Relaxed structures from a DFT study of the reaction SnCl4(g) → SnCl3* + Cl* (dissociative adsorption) at the two atoms of one dimer (bare Ge and bare Ge) on otherwise Cl-covered Ge(001)-2×1

They can include metastable forms and reference structures, such as a clean host or a free molecule. Learned potentials proposed many of the starting structures, and made any amorphous part.

A slab (Cl18Ge112H32Sn), relaxed in r2SCAN+rVV10 with the first 64 atoms held:
163
Lattice="16.001 0 0 0 16.001 0 0 0 30" pbc="T T F"
H 2 0.829 6
H 6 0.829 6
H 10.001 0.829 6
H 14.001 0.829 6
H 2 3.171 6
H 6 3.171 6
H 10.001 3.171 6
H 14.001 3.171 6
H 2 4.829 6
H 6 4.829 6
H 10.001 4.829 6
H 14.001 4.829 6
H 2 7.171 6
H 6 7.171 6
H 10.001 7.171 6
H 14.001 7.171 6
H 2 8.83 6
H 6 8.83 6
H 10.001 8.83 6
H 14.001 8.83 6
H 2 11.172 6
H 6 11.172 6
H 10.001 11.172 6
H 14.001 11.172 6
H 2 12.83 6
H 6 12.83 6
H 10.001 12.83 6
H 14.001 12.83 6
H 2 15.172 6
H 6 15.172 6
H 10.001 15.172 6
H 14.001 15.172 6
Ge 2 2 7
Ge 6 2 7
Ge 10.001 2 7
Ge 14.001 2 7
Ge 2 6 7
Ge 6 6 7
Ge 10.001 6 7
Ge 14.001 6 7
Ge 2 10.001 7
Ge 6 10.001 7
Ge 10.001 10.001 7
Ge 14.001 10.001 7
Ge 2 14.001 7
Ge 6 14.001 7
Ge 10.001 14.001 7
Ge 14.001 14.001 7
Ge 0 2 8.414
Ge 4 2 8.414
Ge 8.001 2 8.414
Ge 12.001 2 8.414
Ge 0 6 8.414
Ge 4 6 8.414
Ge 8.001 6 8.414
Ge 12.001 6 8.414
Ge 0 10.001 8.414
Ge 4 10.001 8.414
Ge 8.001 10.001 8.414
Ge 12.001 10.001 8.414
Ge 0 14.001 8.414
Ge 4 14.001 8.414
Ge 8.001 14.001 8.414
Ge 12.001 14.001 8.414
Ge 4.029 0 9.824
Ge 7.976 0 9.825
Ge 12.028 0 9.824
Ge 15.974 0 9.822
Ge 4.027 4 9.823
Ge 7.975 4.001 9.826
Ge 12.029 3.998 9.821
Ge 15.967 4.003 9.828
Ge 4.023 8 9.819
Ge 7.976 8.001 9.816
Ge 12.038 8 9.817
Ge 15.97 8.001 9.822
Ge 4.026 12.001 9.823
Ge 7.975 12 9.826
Ge 12.03 12.002 9.821
Ge 15.966 11.998 9.828
Ge 10.006 8 11.141
Ge 2 0 11.16
Ge 10.002 0.001 11.167
Ge 1.999 4.001 11.16
Ge 10.005 3.995 11.162
Ge 1.998 8.001 11.158
Ge 1.998 12 11.159
Ge 10.006 12.003 11.162
Ge 6.003 0.001 11.312
Ge 14.002 -0.001 11.31
Ge 6 4.001 11.312
Ge 13.992 4.01 11.32
Ge 5.998 8 11.294
Ge 14.005 8 11.314
Ge 6 12.001 11.31
Ge 13.991 11.988 11.321
Ge 2 2.001 12.536
Ge 10.005 2 12.546
Ge 2 6.002 12.537
Ge 10.045 6.007 12.52
Ge 1.998 10 12.535
Ge 10.046 9.991 12.522
Ge 1.999 14 12.536
Ge 10.005 14.001 12.542
Ge 6.005 2.002 12.771
Ge 13.997 2 12.763
Ge 5.997 6.013 12.759
Ge 13.957 6.01 12.782
Ge 5.994 9.989 12.755
Ge 13.955 9.99 12.786
Ge 6.003 14 12.768
Ge 13.997 13.999 12.763
Ge 8.108 6.004 14.038
Ge 8.105 9.997 14.031
Ge 0.087 2.001 14.077
Ge 3.912 2 14.079
Ge 8.091 2.009 14.092
Ge 11.918 2.012 14.091
Ge 0.07 5.995 14.058
Ge 3.91 6.005 14.09
Ge 11.887 6.162 14.137
Ge 11.885 9.835 14.146
Ge 0.07 10.005 14.059
Ge 3.909 9.996 14.087
Ge 0.086 14 14.078
Ge 3.912 14.002 14.079
Ge 8.091 13.999 14.085
Ge 11.915 13.99 14.089
Ge 9.029 8.006 15.12
Ge 0.737 0 15.332
Ge 3.258 0.001 15.334
Ge 8.748 0.001 15.339
Ge 11.271 0 15.339
Ge 0.734 4.006 15.328
Ge 3.256 4 15.332
Ge 8.786 4.021 15.31
Ge 11.307 4.066 15.285
Ge 0.703 8 15.306
Ge 3.221 8.003 15.34
Ge 11.304 11.938 15.287
Ge 0.735 11.994 15.328
Ge 3.257 12.001 15.332
Ge 8.779 11.98 15.292
Ge 11.502 7.993 15.854
Cl 7.36 7.857 17.065
Cl 8.051 4.099 17.345
Cl 11.983 4.069 17.34
Cl 15.93 8 17.321
Cl 7.97 11.881 17.31
Cl 11.995 11.973 17.339
Cl 0.002 -0.001 17.355
Cl 11.994 0.002 17.367
Cl 0 4.007 17.352
Cl 4.005 4.011 17.354
Cl 3.841 8.021 17.415
Cl 0.003 11.992 17.353
Cl 4.006 11.988 17.355
Cl 3.998 15.999 17.356
Cl 8.012 15.988 17.364
Cl 10.066 9.431 19.125
Sn 7.952 8.584 19.258
Cl 6.34 10.047 19.939
Cl 7.9 6.673 20.511

A slab (Cl18Ge112H32Sn), relaxed in r2SCAN+rVV10 with the first 64 atoms held:
163
Lattice="16.001 0 0 0 16.001 0 0 0 30" pbc="T T F"
H 2 0.829 6
H 6 0.829 6
H 10.001 0.829 6
H 14.001 0.829 6
H 2 3.171 6
H 6 3.171 6
H 10.001 3.171 6
H 14.001 3.171 6
H 2 4.829 6
H 6 4.829 6
H 10.001 4.829 6
H 14.001 4.829 6
H 2 7.171 6
H 6 7.171 6
H 10.001 7.171 6
H 14.001 7.171 6
H 2 8.83 6
H 6 8.83 6
H 10.001 8.83 6
H 14.001 8.83 6
H 2 11.172 6
H 6 11.172 6
H 10.001 11.172 6
H 14.001 11.172 6
H 2 12.83 6
H 6 12.83 6
H 10.001 12.83 6
H 14.001 12.83 6
H 2 15.172 6
H 6 15.172 6
H 10.001 15.172 6
H 14.001 15.172 6
Ge 2 2 7
Ge 6 2 7
Ge 10.001 2 7
Ge 14.001 2 7
Ge 2 6 7
Ge 6 6 7
Ge 10.001 6 7
Ge 14.001 6 7
Ge 2 10.001 7
Ge 6 10.001 7
Ge 10.001 10.001 7
Ge 14.001 10.001 7
Ge 2 14.001 7
Ge 6 14.001 7
Ge 10.001 14.001 7
Ge 14.001 14.001 7
Ge 0 2 8.414
Ge 4 2 8.414
Ge 8.001 2 8.414
Ge 12.001 2 8.414
Ge 0 6 8.414
Ge 4 6 8.414
Ge 8.001 6 8.414
Ge 12.001 6 8.414
Ge 0 10.001 8.414
Ge 4 10.001 8.414
Ge 8.001 10.001 8.414
Ge 12.001 10.001 8.414
Ge 0 14.001 8.414
Ge 4 14.001 8.414
Ge 8.001 14.001 8.414
Ge 12.001 14.001 8.414
Ge 4.028 0 9.824
Ge 7.973 0 9.821
Ge 12.031 0 9.821
Ge 15.975 0 9.82
Ge 4.027 4.001 9.824
Ge 7.976 4.002 9.825
Ge 12.029 4 9.823
Ge 15.966 4.003 9.827
Ge 4.025 8 9.821
Ge 7.978 8 9.819
Ge 12.035 8 9.822
Ge 15.968 8 9.822
Ge 4.026 12 9.823
Ge 7.976 12 9.825
Ge 12.029 12.001 9.823
Ge 15.966 11.999 9.827
Ge 2 0 11.161
Ge 10.001 -0.002 11.153
Ge 1.998 4 11.159
Ge 10.004 4.002 11.164
Ge 1.997 8 11.156
Ge 10.005 7.998 11.152
Ge 1.997 12.001 11.159
Ge 10.003 11.999 11.163
Ge 6.002 0.001 11.309
Ge 14.005 -0.001 11.305
Ge 6.002 4.001 11.31
Ge 13.992 4.014 11.322
Ge 6.002 8 11.298
Ge 14.004 8 11.317
Ge 6.002 12.001 11.309
Ge 13.993 11.988 11.321
Ge 1.999 2.001 12.537
Ge 10.002 1.995 12.528
Ge 1.996 6.001 12.534
Ge 10.039 6.007 12.54
Ge 1.996 10 12.534
Ge 10.036 9.992 12.534
Ge 1.999 14 12.536
Ge 10.004 14.004 12.531
Ge 6.004 2.002 12.767
Ge 14 2 12.757
Ge 6.002 6.009 12.761
Ge 13.958 6.011 12.791
Ge 5.999 9.992 12.759
Ge 13.959 9.99 12.787
Ge 6.002 14.001 12.765
Ge 13.999 14 12.76
Ge 0.085 2.001 14.079
Ge 3.912 2 14.078
Ge 8.096 2.004 14.078
Ge 11.913 2.005 14.065
Ge 0.075 6 14.066
Ge 3.911 6.002 14.078
Ge 8.102 6 14.064
Ge 11.887 9.846 14.143
Ge 0.074 10.001 14.066
Ge 3.91 10 14.077
Ge 8.099 10 14.059
Ge 0.086 14 14.078
Ge 3.912 14.002 14.077
Ge 8.094 14.001 14.075
Ge 11.914 13.994 14.075
Ge 11.888 6.159 14.155
Ge 9.025 8.002 15.142
Ge 0.738 0 15.333
Ge 3.259 0 15.333
Ge 8.749 0.001 15.331
Ge 11.271 0.001 15.329
Ge 0.737 4.006 15.327
Ge 3.258 4.001 15.329
Ge 8.784 4.005 15.315
Ge 11.316 4.045 15.281
Ge 0.724 8 15.319
Ge 3.244 8.001 15.328
Ge 11.306 11.949 15.281
Ge 0.737 11.995 15.327
Ge 3.258 12.001 15.328
Ge 8.779 11.996 15.305
Ge 11.498 8.01 15.845
Cl 12.105 3.918 17.296
Cl 7.973 4.028 17.324
Cl 7.63 8.026 17.292
Cl 15.97 8.001 17.341
Cl 7.982 11.972 17.319
Cl 12.037 12.002 17.319
Cl 0.003 0 17.356
Cl 4.001 0 17.354
Cl 8.016 0.001 17.357
Cl 0.023 4.008 17.359
Cl 3.992 4.009 17.355
Cl 3.964 8.001 17.368
Cl 0.018 11.994 17.357
Cl 3.994 11.993 17.354
Cl 11.999 15.996 17.355
Cl 10.349 6.155 19.133
Sn 8.947 7.942 19.284
Cl 10.106 9.895 19.434
Cl 7.365 7.704 20.915
